First-principles data

We ran AM05 on Fe2Ni [Immm] and found that its net magnetization is 1.94 μB per atom.